DFT results

When ordered Pd2Ge0.75Si0.25 in No. 25 (at 4 GPa) is calculated with LDA, the volume per atom is 13.9 Å^3/atom.

We ran PBEsol on C4 V3 Zr3 in No. 156 (on the lattice of Zr3Ti3C4) (remark: doubtful) and found that its density of states N(E) averaged over approximately EF ± 0.2 eV is 0.564 states/eV per atom.